{"compound": "MgCdZn2S4", "space_group": "Pmm2", "method": "r²SCAN", "bulk modulus [GPa]": 68}